Relaxed structures from a DFT study of Me-amd adsorbed on Al-terminated NiAl(100)

They can include metastable forms and reference structures, such as a clean host or a free molecule. Learned potentials proposed many of the starting structures, and made any amorphous part.

A slab (Al48C4H9N2Ni36), relaxed in rev-vdW-DF2 with the first 48 atoms held:
99
Lattice="10.3862 0 0 -3.9947 9.5872 0 0 0 27.5" pbc="T T F"
Al 1.997 0.4 6
Al 5.992 1.198 6
Al -0.399 1.997 6
Al 3.595 2.796 6
Al 7.59 3.595 6
Al 1.198 4.394 6
Al 5.193 5.193 6
Al -1.198 5.992 6
Al 2.796 6.791 6
Al 6.791 7.59 6
Al 0.399 8.389 6
Al 4.394 9.188 6
Ni 0 0 7.44
Ni 3.995 0.799 7.44
Ni 7.989 1.598 7.44
Ni 1.598 2.397 7.44
Ni 5.593 3.196 7.44
Ni -0.799 3.995 7.44
Ni 3.196 4.794 7.44
Ni 7.19 5.593 7.44
Ni 0.799 6.392 7.44
Ni 4.794 7.19 7.44
Ni -1.598 7.989 7.44
Ni 2.397 8.788 7.44
Al 1.997 0.4 8.881
Al 5.992 1.198 8.881
Al -0.399 1.997 8.881
Al 3.595 2.796 8.881
Al 7.59 3.595 8.881
Al 1.198 4.394 8.881
Al 5.193 5.193 8.881
Al -1.198 5.992 8.881
Al 2.796 6.791 8.881
Al 6.791 7.59 8.881
Al 0.399 8.389 8.881
Al 4.394 9.188 8.881
Ni 0 0 10.321
Ni 3.995 0.799 10.321
Ni 7.989 1.598 10.321
Ni 1.598 2.397 10.321
Ni 5.593 3.196 10.321
Ni -0.799 3.995 10.321
Ni 3.196 4.794 10.321
Ni 7.19 5.593 10.321
Ni 0.799 6.392 10.321
Ni 4.794 7.19 10.321
Ni -1.598 7.989 10.321
Ni 2.397 8.788 10.321
Al 2.002 0.403 11.783
Al 5.99 1.198 11.776
Al -0.427 1.98 11.764
Al 3.594 2.79 11.783
Al 7.576 3.573 11.759
Al 1.204 4.427 11.764
Al 5.19 5.159 11.762
Al -1.183 6.013 11.759
Al 2.796 6.801 11.782
Al 6.821 7.606 11.762
Al 0.399 8.391 11.776
Al 4.385 9.184 11.783
Ni 1.53 2.442 13.201
Ni -0.791 3.99 13.155
Ni 3.197 4.798 13.243
Ni 7.189 5.594 13.155
Ni 4.864 7.143 13.186
Ni 6.388 9.584 13.244
Ni 4.018 0.783 13.285
Ni 7.935 1.567 13.328
Ni 5.588 3.14 13.33
Ni 0.807 6.454 13.328
Ni -1.548 8.015 13.331
Ni 2.361 8.812 13.292
Al 1.973 0.465 14.611
Al -0.434 2.006 14.62
Al 3.525 2.794 14.611
Al 7.627 3.64 14.556
Al 1.177 4.423 14.62
Al 5.218 5.172 14.619
Al -1.226 5.941 14.556
Al 2.87 6.801 14.609
Al 6.82 7.575 14.619
Al 4.413 9.116 14.61
Al 5.968 1.18 14.719
Al 0.408 8.418 14.72
N 5.87 0.958 16.645
N 0.579 8.591 16.645
H 6.627 2.901 16.861
H -0.911 7.133 16.863
C 1.322 9.506 17.287
C 6.527 1.984 17.462
C -0.105 7.584 17.463
H 7.543 1.686 17.776
H 0.568 6.766 17.774
H 5.931 2.252 18.348
H -0.583 8.025 18.35
C 1.55 9.354 18.772
H 6.508 0.195 19.066
H 1.543 8.299 19.063
H 4.758 0.28 19.35

A slab (Al48C4H9N2Ni36), relaxed in rev-vdW-DF2 with the first 48 atoms held:
99
Lattice="10.3862 0 0 -3.9947 9.5872 0 0 0 27.5" pbc="T T F"
Al 1.997 0.4 6
Al 5.992 1.198 6
Al -0.399 1.997 6
Al 3.595 2.796 6
Al 7.59 3.595 6
Al 1.198 4.394 6
Al 5.193 5.193 6
Al -1.198 5.992 6
Al 2.796 6.791 6
Al 6.791 7.59 6
Al 0.399 8.389 6
Al 4.394 9.188 6
Ni 0 0 7.44
Ni 3.995 0.799 7.44
Ni 7.989 1.598 7.44
Ni 1.598 2.397 7.44
Ni 5.593 3.196 7.44
Ni -0.799 3.995 7.44
Ni 3.196 4.794 7.44
Ni 7.19 5.593 7.44
Ni 0.799 6.392 7.44
Ni 4.794 7.19 7.44
Ni -1.598 7.989 7.44
Ni 2.397 8.788 7.44
Al 1.997 0.4 8.881
Al 5.992 1.198 8.881
Al -0.399 1.997 8.881
Al 3.595 2.796 8.881
Al 7.59 3.595 8.881
Al 1.198 4.394 8.881
Al 5.193 5.193 8.881
Al -1.198 5.992 8.881
Al 2.796 6.791 8.881
Al 6.791 7.59 8.881
Al 0.399 8.389 8.881
Al 4.394 9.188 8.881
Ni 0 0 10.321
Ni 3.995 0.799 10.321
Ni 7.989 1.598 10.321
Ni 1.598 2.397 10.321
Ni 5.593 3.196 10.321
Ni -0.799 3.995 10.321
Ni 3.196 4.794 10.321
Ni 7.19 5.593 10.321
Ni 0.799 6.392 10.321
Ni 4.794 7.19 10.321
Ni -1.598 7.989 10.321
Ni 2.397 8.788 10.321
Al -0.384 1.991 11.738
Al -1.214 5.961 11.749
Al 0.417 8.39 11.748
Al 1.995 0.374 11.769
Al 5.971 1.227 11.756
Al 3.604 2.802 11.784
Al 7.569 3.617 11.769
Al 1.194 4.371 11.752
Al 5.192 5.235 11.787
Al 2.85 6.832 11.808
Al 6.742 7.568 11.84
Al 4.408 9.156 11.789
Ni 7.994 1.597 13.074
Ni 0.802 6.36 13.128
Ni 3.994 0.766 13.24
Ni 1.601 2.355 13.238
Ni -0.82 3.955 13.243
Ni 3.144 4.817 13.199
Ni -1.561 7.898 13.164
Ni 2.404 8.874 13.239
Ni -0.013 0.034 13.254
Ni 5.59 3.322 13.34
Ni 7.242 5.537 13.349
Ni 4.713 7.607 13.759
Al 2.039 0.337 14.593
Al 5.883 1.278 14.582
Al -0.323 2.045 14.593
Al 3.552 2.84 14.614
Al 1.198 4.415 14.614
Al 5.13 5.354 14.559
Al -1.136 5.952 14.629
Al 2.679 6.826 14.644
Al 0.396 8.341 14.562
Al 7.625 3.476 14.692
Al 6.901 7.628 14.664
Al 8.274 0.026 14.977
N 6.887 1.027 16.182
N 9.207 1.468 16.187
C 7.872 2.167 16.365
H 0.43 0.482 17.111
H 1.738 9.116 17.097
C 6.32 0.413 17.394
C -0.445 1.085 17.404
C 7.727 2.918 17.678
H 6.736 3.395 17.725
H 8.479 3.721 17.73
H 5.641 1.104 17.922
H -0.075 1.968 17.952
H 7.097 0.077 18.099
H 9.33 0.475 18.09
H 7.84 2.29 18.578

A slab (Al48C4H9N2Ni36), relaxed in rev-vdW-DF2 with the first 48 atoms held:
99
Lattice="10.3862 0 0 -3.9947 9.5872 0 0 0 27.5" pbc="T T F"
Al 1.997 0.4 6
Al 5.992 1.198 6
Al -0.399 1.997 6
Al 3.595 2.796 6
Al 7.59 3.595 6
Al 1.198 4.394 6
Al 5.193 5.193 6
Al -1.198 5.992 6
Al 2.796 6.791 6
Al 6.791 7.59 6
Al 0.399 8.389 6
Al 4.394 9.188 6
Ni 0 0 7.44
Ni 3.995 0.799 7.44
Ni 7.989 1.598 7.44
Ni 1.598 2.397 7.44
Ni 5.593 3.196 7.44
Ni -0.799 3.995 7.44
Ni 3.196 4.794 7.44
Ni 7.19 5.593 7.44
Ni 0.799 6.392 7.44
Ni 4.794 7.19 7.44
Ni -1.598 7.989 7.44
Ni 2.397 8.788 7.44
Al 1.997 0.4 8.881
Al 5.992 1.198 8.881
Al -0.399 1.997 8.881
Al 3.595 2.796 8.881
Al 7.59 3.595 8.881
Al 1.198 4.394 8.881
Al 5.193 5.193 8.881
Al -1.198 5.992 8.881
Al 2.796 6.791 8.881
Al 6.791 7.59 8.881
Al 0.399 8.389 8.881
Al 4.394 9.188 8.881
Ni 0 0 10.321
Ni 3.995 0.799 10.321
Ni 7.989 1.598 10.321
Ni 1.598 2.397 10.321
Ni 5.593 3.196 10.321
Ni -0.799 3.995 10.321
Ni 3.196 4.794 10.321
Ni 7.19 5.593 10.321
Ni 0.799 6.392 10.321
Ni 4.794 7.19 10.321
Ni -1.598 7.989 10.321
Ni 2.397 8.788 10.321
Al 1.969 0.382 11.764
Al 5.991 1.192 11.783
Al -0.413 1.975 11.759
Al 3.601 2.829 11.764
Al 7.587 3.562 11.762
Al 1.214 4.415 11.759
Al 5.193 5.203 11.783
Al -1.168 6.008 11.762
Al 2.796 6.793 11.776
Al 6.782 7.587 11.783
Al 0.405 8.392 11.783
Al 4.392 9.187 11.776
Ni 3.926 0.845 13.2
Ni 1.606 2.392 13.154
Ni 5.594 3.2 13.244
Ni -0.801 3.996 13.155
Ni 7.261 5.546 13.186
Ni -1.601 7.986 13.244
Ni 7.985 1.542 13.33
Ni 3.204 4.856 13.328
Ni 0.849 6.417 13.33
Ni 4.758 7.214 13.293
Ni 2.42 8.773 13.284
Ni 6.337 9.556 13.328
Al 1.963 0.408 14.62
Al 5.922 1.196 14.611
Al -0.363 2.043 14.556
Al 3.574 2.825 14.62
Al 7.614 3.574 14.619
Al 1.171 4.343 14.556
Al 5.266 5.203 14.61
Al -1.169 5.978 14.619
Al 6.81 7.518 14.61
Al 0.375 8.454 14.611
Al 2.804 6.821 14.72
Al 4.37 9.169 14.72
N 2.968 6.998 16.645
N 4.269 8.95 16.645
H 9.032 1.301 16.86
H 1.474 5.543 16.86
C 3.709 7.913 17.288
C 8.923 0.387 17.463
C 2.276 5.996 17.463
H 9.935 0.083 17.783
H 2.946 5.178 17.783
H 8.325 0.661 18.345
H 1.793 6.442 18.345
C 3.927 7.769 18.775
H 3.91 6.715 19.073
H 4.893 8.189 19.073
H 3.142 8.292 19.346

A slab (Al48C4H9N2Ni36), relaxed in rev-vdW-DF2 with the first 48 atoms held:
99
Lattice="10.3862 0 0 -3.9947 9.5872 0 0 0 27.5" pbc="T T F"
Al 1.997 0.4 6
Al 5.992 1.198 6
Al -0.399 1.997 6
Al 3.595 2.796 6
Al 7.59 3.595 6
Al 1.198 4.394 6
Al 5.193 5.193 6
Al -1.198 5.992 6
Al 2.796 6.791 6
Al 6.791 7.59 6
Al 0.399 8.389 6
Al 4.394 9.188 6
Ni 0 0 7.44
Ni 3.995 0.799 7.44
Ni 7.989 1.598 7.44
Ni 1.598 2.397 7.44
Ni 5.593 3.196 7.44
Ni -0.799 3.995 7.44
Ni 3.196 4.794 7.44
Ni 7.19 5.593 7.44
Ni 0.799 6.392 7.44
Ni 4.794 7.19 7.44
Ni -1.598 7.989 7.44
Ni 2.397 8.788 7.44
Al 1.997 0.4 8.881
Al 5.992 1.198 8.881
Al -0.399 1.997 8.881
Al 3.595 2.796 8.881
Al 7.59 3.595 8.881
Al 1.198 4.394 8.881
Al 5.193 5.193 8.881
Al -1.198 5.992 8.881
Al 2.796 6.791 8.881
Al 6.791 7.59 8.881
Al 0.399 8.389 8.881
Al 4.394 9.188 8.881
Ni 0 0 10.321
Ni 3.995 0.799 10.321
Ni 7.989 1.598 10.321
Ni 1.598 2.397 10.321
Ni 5.593 3.196 10.321
Ni -0.799 3.995 10.321
Ni 3.196 4.794 10.321
Ni 7.19 5.593 10.321
Ni 0.799 6.392 10.321
Ni 4.794 7.19 10.321
Ni -1.598 7.989 10.321
Ni 2.397 8.788 10.321
Al 1.204 4.378 11.748
Al 2.819 6.817 11.749
Al 6.803 7.578 11.738
Al 2.032 0.399 11.79
Al 5.953 1.184 11.787
Al -0.434 2.006 11.755
Al 3.578 2.732 11.808
Al 7.589 3.585 11.784
Al 5.213 5.207 11.752
Al -1.176 6.004 11.769
Al 0.401 8.443 11.84
Al 4.365 9.199 11.769
Ni 3.226 4.803 13.129
Ni -3.992 9.583 13.074
Ni 1.522 2.357 13.238
Ni 5.552 3.235 13.198
Ni -0.769 4.008 13.239
Ni 7.231 5.606 13.239
Ni 0.897 6.393 13.162
Ni 4.821 7.226 13.244
Ni 7.872 1.552 13.34
Ni -1.634 7.987 13.254
Ni 2.467 8.763 13.35
Ni 3.579 0.712 13.761
Al 5.82 1.196 14.56
Al -0.514 2.067 14.58
Al 3.518 2.891 14.643
Al 7.533 3.618 14.614
Al 1.241 4.416 14.562
Al 5.175 5.186 14.613
Al -1.125 5.977 14.593
Al 2.856 6.749 14.629
Al 6.776 7.501 14.592
Al 0.406 8.272 14.665
Al 4.517 9.201 14.692
Al 1.562 0.341 14.977
N 0.102 1.237 16.18
N -3.406 8.514 16.187
C 5.82 9.476 16.365
H 1.036 2.882 17.094
H -1.88 7.402 17.107
C 0.45 1.998 17.392
C -2.772 7.978 17.403
H 8.247 0.467 17.728
H 4.622 8.32 17.734
C 5.073 9.323 17.679
H -0.45 2.354 17.921
H 6.94 7.296 17.947
H 1.063 1.411 18.095
H -2.443 8.774 18.09
H 5.7 9.46 18.577

A slab (Al48C4H9N2Ni36), relaxed in rev-vdW-DF2 with the first 48 atoms held:
99
Lattice="10.3862 0 0 -3.9947 9.5872 0 0 0 27.5" pbc="T T F"
Al 1.997 0.4 6
Al 5.992 1.198 6
Al -0.399 1.997 6
Al 3.595 2.796 6
Al 7.59 3.595 6
Al 1.198 4.394 6
Al 5.193 5.193 6
Al -1.198 5.992 6
Al 2.796 6.791 6
Al 6.791 7.59 6
Al 0.399 8.389 6
Al 4.394 9.188 6
Ni 0 0 7.44
Ni 3.995 0.799 7.44
Ni 7.989 1.598 7.44
Ni 1.598 2.397 7.44
Ni 5.593 3.196 7.44
Ni -0.799 3.995 7.44
Ni 3.196 4.794 7.44
Ni 7.19 5.593 7.44
Ni 0.799 6.392 7.44
Ni 4.794 7.19 7.44
Ni -1.598 7.989 7.44
Ni 2.397 8.788 7.44
Al 1.997 0.4 8.881
Al 5.992 1.198 8.881
Al -0.399 1.997 8.881
Al 3.595 2.796 8.881
Al 7.59 3.595 8.881
Al 1.198 4.394 8.881
Al 5.193 5.193 8.881
Al -1.198 5.992 8.881
Al 2.796 6.791 8.881
Al 6.791 7.59 8.881
Al 0.399 8.389 8.881
Al 4.394 9.188 8.881
Ni 0 0 10.321
Ni 3.995 0.799 10.321
Ni 7.989 1.598 10.321
Ni 1.598 2.397 10.321
Ni 5.593 3.196 10.321
Ni -0.799 3.995 10.321
Ni 3.196 4.794 10.321
Ni 7.19 5.593 10.321
Ni 0.799 6.392 10.321
Ni 4.794 7.19 10.321
Ni -1.598 7.989 10.321
Ni 2.397 8.788 10.321
Al 3.633 2.795 11.744
Al 1.183 4.428 11.744
Al 2.012 0.378 11.759
Al 6.037 1.196 11.79
Al -0.425 2.003 11.76
Al 7.566 3.58 11.799
Al 5.168 5.158 11.769
Al -1.218 6.033 11.79
Al 2.774 6.754 11.768
Al 6.804 7.62 11.776
Al 0.395 8.361 11.799
Al 4.417 9.212 11.776
Ni 1.617 2.427 13.049
Ni 0.033 0.049 13.23
Ni 4.015 0.798 13.183
Ni -0.807 4.013 13.183
Ni 7.097 5.641 13.168
Ni 4.769 7.154 13.174
Ni 2.477 8.72 13.167
Ni 3.153 4.729 13.297
Ni 5.561 3.134 13.36
Ni 0.754 6.339 13.358
Ni 8.108 1.643 13.453
Ni -1.602 8.115 13.451
Al 6.035 1.099 14.597
Al 3.544 2.744 14.63
Al 7.572 3.691 14.633
Al 1.171 4.329 14.63
Al 5.159 5.192 14.624
Al -1.306 5.994 14.597
Al 2.808 6.759 14.623
Al 6.73 7.614 14.625
Al 0.495 8.409 14.633
Al 4.439 9.14 14.624
Al 2.004 0.558 14.692
Al -0.255 2.067 14.694
N 2.713 1.793 16.142
N 0.613 3.203 16.144
C 1.237 1.864 16.308
H 4.577 1.443 17.061
H -0.415 4.796 17.062
C 3.527 1.604 17.355
C 0.13 3.885 17.357
H 1.07 0.038 17.458
H -0.389 1.022 17.46
C 0.71 1.079 17.495
H 3.213 0.724 17.938
H -0.566 3.262 17.939
H 3.488 2.496 18.005
H 0.971 4.185 18.006
H 0.999 1.504 18.473

A slab (Al48C4H9N2Ni36), relaxed in rev-vdW-DF2 with the first 48 atoms held:
99
Lattice="10.3862 0 0 -3.9947 9.5872 0 0 0 27.5" pbc="T T F"
Al 1.997 0.4 6
Al 5.992 1.198 6
Al -0.399 1.997 6
Al 3.595 2.796 6
Al 7.59 3.595 6
Al 1.198 4.394 6
Al 5.193 5.193 6
Al -1.198 5.992 6
Al 2.796 6.791 6
Al 6.791 7.59 6
Al 0.399 8.389 6
Al 4.394 9.188 6
Ni 0 0 7.44
Ni 3.995 0.799 7.44
Ni 7.989 1.598 7.44
Ni 1.598 2.397 7.44
Ni 5.593 3.196 7.44
Ni -0.799 3.995 7.44
Ni 3.196 4.794 7.44
Ni 7.19 5.593 7.44
Ni 0.799 6.392 7.44
Ni 4.794 7.19 7.44
Ni -1.598 7.989 7.44
Ni 2.397 8.788 7.44
Al 1.997 0.4 8.881
Al 5.992 1.198 8.881
Al -0.399 1.997 8.881
Al 3.595 2.796 8.881
Al 7.59 3.595 8.881
Al 1.198 4.394 8.881
Al 5.193 5.193 8.881
Al -1.198 5.992 8.881
Al 2.796 6.791 8.881
Al 6.791 7.59 8.881
Al 0.399 8.389 8.881
Al 4.394 9.188 8.881
Ni 0 0 10.321
Ni 3.995 0.799 10.321
Ni 7.989 1.598 10.321
Ni 1.598 2.397 10.321
Ni 5.593 3.196 10.321
Ni -0.799 3.995 10.321
Ni 3.196 4.794 10.321
Ni 7.19 5.593 10.321
Ni 0.799 6.392 10.321
Ni 4.794 7.19 10.321
Ni -1.598 7.989 10.321
Ni 2.397 8.788 10.321
Al 1.997 0.402 11.776
Al 5.983 1.195 11.783
Al -0.394 2.001 11.783
Al 3.593 2.796 11.776
Al 7.562 3.578 11.764
Al 1.197 4.388 11.783
Al 5.18 5.17 11.759
Al -1.193 6.025 11.764
Al 2.793 6.757 11.762
Al 6.807 7.611 11.759
Al 0.399 8.398 11.783
Al 4.424 9.204 11.762
Ni 7.986 1.594 13.244
Ni -0.867 4.04 13.201
Ni 7.198 5.587 13.156
Ni 0.801 6.396 13.244
Ni 4.792 7.191 13.154
Ni 2.467 8.741 13.185
Ni 0.05 0.026 13.331
Ni 3.959 0.823 13.292
Ni 1.621 2.381 13.285
Ni 5.538 3.164 13.328
Ni 3.191 4.738 13.331
Ni -1.59 8.051 13.328
Al 6.011 1.126 14.609
Al -0.424 2.063 14.611
Al 7.555 3.603 14.62
Al 1.128 4.391 14.611
Al 5.23 5.239 14.556
Al -1.219 6.021 14.62
Al 2.821 6.77 14.619
Al 6.763 7.539 14.556
Al 0.473 8.399 14.609
Al 4.423 9.172 14.619
Al 2.006 0.429 14.72
Al 3.572 2.777 14.72
N 2.176 0.602 16.645
N 3.475 2.554 16.645
H 4.241 4.494 16.863
H -3.31 8.732 16.862
C 2.92 1.515 17.287
C 4.138 3.577 17.463
C -2.503 9.182 17.462
H 5.153 3.274 17.775
H -1.831 8.363 17.772
H 3.546 3.846 18.35
H 1.014 0.035 18.351
C 3.149 1.363 18.772
H 3.139 0.307 19.063
H 4.114 1.786 19.066
H 2.365 1.878 19.352

A slab (Al48C4H9N2Ni36), relaxed in rev-vdW-DF2 with the first 48 atoms held:
99
Lattice="10.3862 0 0 -3.9947 9.5872 0 0 0 27.5" pbc="T T F"
Al 1.997 0.4 6
Al 5.992 1.198 6
Al -0.399 1.997 6
Al 3.595 2.796 6
Al 7.59 3.595 6
Al 1.198 4.394 6
Al 5.193 5.193 6
Al -1.198 5.992 6
Al 2.796 6.791 6
Al 6.791 7.59 6
Al 0.399 8.389 6
Al 4.394 9.188 6
Ni 0 0 7.44
Ni 3.995 0.799 7.44
Ni 7.989 1.598 7.44
Ni 1.598 2.397 7.44
Ni 5.593 3.196 7.44
Ni -0.799 3.995 7.44
Ni 3.196 4.794 7.44
Ni 7.19 5.593 7.44
Ni 0.799 6.392 7.44
Ni 4.794 7.19 7.44
Ni -1.598 7.989 7.44
Ni 2.397 8.788 7.44
Al 1.997 0.4 8.881
Al 5.992 1.198 8.881
Al -0.399 1.997 8.881
Al 3.595 2.796 8.881
Al 7.59 3.595 8.881
Al 1.198 4.394 8.881
Al 5.193 5.193 8.881
Al -1.198 5.992 8.881
Al 2.796 6.791 8.881
Al 6.791 7.59 8.881
Al 0.399 8.389 8.881
Al 4.394 9.188 8.881
Ni 0 0 10.321
Ni 3.995 0.799 10.321
Ni 7.989 1.598 10.321
Ni 1.598 2.397 10.321
Ni 5.593 3.196 10.321
Ni -0.799 3.995 10.321
Ni 3.196 4.794 10.321
Ni 7.19 5.593 10.321
Ni 0.799 6.392 10.321
Ni 4.794 7.19 10.321
Ni -1.598 7.989 10.321
Ni 2.397 8.788 10.321
Al 2.003 0.432 11.764
Al 5.989 1.164 11.762
Al -0.384 2.019 11.759
Al 3.595 2.806 11.783
Al 7.62 3.611 11.762
Al 1.198 4.397 11.776
Al 5.184 5.19 11.783
Al -1.193 5.996 11.783
Al 2.794 6.79 11.776
Al 6.763 7.572 11.764
Al 0.398 8.383 11.784
Al 4.381 9.165 11.759
Ni 3.997 0.803 13.244
Ni 7.988 1.599 13.155
Ni 5.663 3.148 13.186
Ni 7.187 5.589 13.244
Ni -1.666 8.035 13.201
Ni -3.987 9.582 13.155
Ni 1.606 2.459 13.329
Ni -0.749 4.02 13.331
Ni 3.16 4.817 13.292
Ni 0.822 6.376 13.285
Ni 4.739 7.159 13.328
Ni 2.392 8.732 13.331
Al 1.976 0.428 14.62
Al 6.017 1.177 14.619
Al -0.427 1.946 14.556
Al 3.669 2.807 14.61
Al 7.619 3.58 14.619
Al 5.212 5.121 14.61
Al -1.223 6.058 14.611
Al 6.756 7.598 14.62
Al 0.33 8.386 14.611
Al 4.431 9.233 14.556
Al 1.207 4.424 14.72
Al 2.773 6.772 14.72
N 1.375 4.599 16.646
N 2.677 6.549 16.646
H -0.12 3.144 16.862
H 3.449 8.487 16.861
C 2.118 5.512 17.288
C 0.685 3.595 17.464
C 3.34 7.572 17.463
H 1.355 2.777 17.78
H 4.352 7.266 17.781
H 0.204 4.04 18.348
H 2.744 7.846 18.347
C 2.341 5.364 18.775
H 2.324 4.31 19.07
H 3.308 5.784 19.07
H 1.558 5.887 19.349
